First-principles data

Formula & Symmetry & Case & Theory & Remark & Result \\
\hline
gaseous carbon tetrafluoride (CF4) & - & F atom (bonded to C; one of 4 alike), isolated molecule & CCSD(T) with a fixed core hole on r2SCAN+rVV10 geometries & - & core-level F 1s binding-energy shift (relative to F bonded to H in gaseous HF) 1.21 eV \\
pristine (-111) facet of m-ZrO$_{2}$ & - & F atom (bonded to Zr of the surface) of reacted ClF3 (split into ClF (on O and Zr) and 2 × F (on Zr)), coverage 0.75 per nm² & PBEsol ΔSCF on r2SCAN+rVV10 geometries & not checked against measurements; other products may be lower & core-level F 1s binding-energy shift (relative to F bonded to Cl in gaseous ClF3, a mean over 3 such atoms) -4.42 eV \\
cubic CaF$_{2}$ & Fm-3m, #225 & ($\mathrm{La_{Ca}}$–$\mathrm{O_{F}}$) defect complex, charge 0, atom: F with 3 Ca at 2.38 to 2.39 Å and 1 La at 2.45 Å, 2.5 Å from the defect & r2SCAN ΔSCF & such values missed their lab check, which had only other elements & core-level F 1s binding-energy shift (relative to the perfect crystal) 0.27 eV; initial-state part of the F 1s shift (relative to the perfect crystal) 0.42 eV; final-state (screening) part of the F 1s shift (relative to the perfect crystal) -0.15 eV \\
OH-terminated amorphous InGaZnO$_{4}$ (6.9 OH nm⁻²) & - & F atom (in F4HMoO; bonded to Mo; accepting an H bond from O; one of 4 alike) of the adsorbed product of the step O-MoF5* + H2O → O-MoF4(OH)* + HF (earlier: MoF6 binds at O-H and loses F as HF), coverage 0.86 per nm² & r2SCAN ΔSCF on r2SCAN+rVV10 geometries & not checked against measurements; one small patch, and a learned potential made the glass; the surface is metastable, as it has a lower form; the product may have lower forms & core-level F 1s binding-energy shift (relative to F bonded to Mo in gaseous MoF6) -3.67 eV; initial-state part of the F 1s shift (relative to F bonded to Mo in gaseous MoF6) -2.42 eV; final-state (screening) part of the F 1s shift (relative to F bonded to Mo in gaseous MoF6) -1.25 eV \\
amorphous HfO$_{2}$ bearing 6.7 fluorine atoms per square nanometer & - & F atom (bonded to Si) of intact adsorbed SiF4, coverage 0.84 per nm² & PBEsol ΔSCF on r2SCAN+rVV10 geometries & not checked against measurements; one small patch, and a learned potential made the glass; the surface is metastable, as it has a lower form; a bond of the surface opens & core-level F 1s binding-energy shift (relative to F bonded to Si in gaseous SiF4) -2.49 eV \\
bare (0001) face of beta-Si$_{3}$N$_{4}$ & - & F atom (bonded to C; one of 2 alike) of intact adsorbed CHF3, coverage 0.67 per nm² & HSE06 ΔSCF on r2SCAN+rVV10 geometries & not checked against measurements; the surface is metastable, as it has a lower form; at best metastable, as a reacted form is lower; less sure, as electrons probably drifted into a level that the hole pulls down & core-level F 1s binding-energy shift (relative to F bonded to C in gaseous CHF3) 0.59 eV \\
α-cristobalite SiO$_{2}$(101) with 4.9 Q³ silanols/nm² & - & F atom (in F4W; bonded to W; accepting an H bond from O; one of 2 alike) of the adsorbed product of the step O-H* + O-WF5* → (O)2WF4* + HF (earlier: WF6 binds at O-H and loses F as HF), coverage 0.61 per nm² & r2SCAN ΔSCF on r2SCAN+rVV10 geometries & not checked against measurements; the product may have lower forms; less sure, as electrons probably drifted into a level that the hole pulls down & core-level F 1s binding-energy shift (relative to F bonded to W in gaseous WF6) -1.50 eV; final-state (screening) part of the F 1s shift (relative to F bonded to W in gaseous WF6) -0.95 eV \\
wurtzite GaN & P6$_{3}$mc, #186 & ($\mathrm{F_{N}}$–$\mathrm{Li_{Ga}}$) defect complex, charge 0, atom: F with 3 Ga at 2.11 to 2.16 Å and 1 Li at 2.23 Å, part of the defect & r2SCAN ΔSCF & such values missed their lab check, which had only other elements & core-level F 1s binding-energy shift (relative to F on N's site at charge +2) -0.77 eV; initial-state part of the F 1s shift (relative to F on N's site at charge +2) -0.96 eV; final-state (screening) part of the F 1s shift (relative to F on N's site at charge +2) 0.19 eV \\
clean (111) facet of bixbyite-structured In$_{2}$O$_{3}$ & - & F atom (in F5W; bonded to W; F-W 1.83 Å; one of 2 alike) of reacted WF6 (split into F5W (on In and O) and F (on In)), coverage 0.56 per nm² & PBEsol ΔSCF on r2SCAN+rVV10 geometries & not checked against measurements; other products may be lower; less sure, as electrons probably drifted into a level that the hole pulls down & core-level F 1s binding-energy shift (relative to F bonded to W in gaseous WF6) -1.83 eV \\
(0001) face of hexagonal-phase La$_{2}$O$_{3}$ after hydroxylation, with OH at an areal density of 10.0 nm⁻² & - & F atom (bonded to Mo; accepting an H bond from O; one of 4 alike) of intact adsorbed MoF6, coverage 0.83 per nm² & PBEsol ΔSCF on r2SCAN+rVV10 geometries & not checked against measurements; one of several forms of this termination; the surface is metastable, as it has a lower form; a bond of the surface opens; a little less sure, as it converged slowly & core-level F 1s binding-energy shift (relative to F bonded to Mo in gaseous MoF6) -4.54 eV \\
fluorinated hexagonal (wurtzite) ZnO(10-10) with a surface F density of 11.9 nm⁻² & - & F atom (in F5Mo; bonded to Mo, and to Zn of the surface; F-Mo 1.98 Å, F-surface Zn 2.13 Å) of reacted MoF6 (split into F5MoO (with O from the slab, on Zn) and F (on Zn)), coverage 0.75 per nm² & PBEsol ΔSCF on r2SCAN+rVV10 geometries & not checked against measurements; the surface is metastable, as it has a lower form; other products may be lower & core-level F 1s binding-energy shift (relative to F bonded to Mo in gaseous MoF6) -1.40 eV \\
HfSiO4 & I41/amd & F on O's site next to a vacancy of Si, charge -3, atom: F with 2 Hf at 2.02 to 2.21 Å and 2 O at 2.38 to 2.58 Å, part of the defect & HSE06 ΔSCF on r2SCAN geometries & such values missed their lab check, which had only other elements & core-level F 1s binding-energy shift (relative to F on O's site at charge +1) -4.48 eV \\
Ir(111)-(2×2) with 0.25 ML of O in fcc sites & - & F atom (bonded to Ti; one of 2 alike) of intact adsorbed TiF4, coverage 0.98 per nm² & PBEsol ΔSCF on r2SCAN+rVV10 geometries & not checked against measurements; partly dissociated, with a bond stretched by over 18%; a bond of the surface opens & core-level F 1s binding-energy shift (relative to F bonded to Ti in gaseous TiF4, after adding the adsorbate-free surface's work function) -3.99 eV \\
bare (010) face of beta-Ga$_{2}$O$_{3}$ & - & F atom (in F5W; bonded to W, and to Ga of the surface; F-W 2.06 Å, F-surface Ga 1.90 Å) of reacted WF6 (split into F5W (on Ga and O) and F (on Ga)), coverage 0.73 per nm² & r2SCAN ΔSCF on r2SCAN+rVV10 geometries & not checked against measurements; the surface is metastable, as it has a lower form; other products may be lower & core-level F 1s binding-energy shift (relative to F bonded to W in gaseous WF6) -2.05 eV; initial-state part of the F 1s shift (relative to F bonded to W in gaseous WF6) -0.89 eV; final-state (screening) part of the F 1s shift (relative to F bonded to W in gaseous WF6) -1.16 eV \\
pristine AlN (10-10) facet & - & F atom (in C5H2F5O2; bonded to C, and to Al of the surface) of reacted hexafluoroacetylacetone (enol) (split into C5H2F5O2 (on Al and N) and F (on Al)), coverage 1.08 per nm² & HSE06 ΔSCF on r2SCAN+rVV10 geometries & not checked against measurements; other products may be lower & core-level F 1s binding-energy shift (relative to F bonded to C in gaseous Hhfac, a mean over 3 such atoms) -1.53 eV \\